First-principles data

compound; space group; system; functional; remark; result
B2 LuAu; Pm-3m; -; WC; -; "DOS within ~0.2 eV of EF 0.477 states/eV per atom; mean Fermi velocity ⟨vF⟩ 7.282 10⁵ m/s"
MgSnAs2; R3m; -3% uniaxial strain along [0001]; GGA-PBE; doubtful; DOS within ~0.2 eV of EF 0.071 states/eV per atom